crystal	symmetry	case	functional	remark	result	expt.
K1 La1 O6 Ti2	I-42m	-	DFT-LDA	doubtful: it includes the strain energy of another functional's geometry	ΔEf -3.4 eV/atom	-
ZrSi2-type HfSi2(001) surface	-	5.5 Å thick layer	vdW-DF	-	work function φ 4.2 eV	HfSi2 (Cmcm): work function 4.51 eV (298 K)
Fe3NiO4	Pm-3m	-	PET-OMat-S (machine-learned potential)	-	V/N 10 Å³ per atom	-
ordered MoSe0.5S0.5Te	-	sheet	HSE	doubtful	EA 4.3 eV	-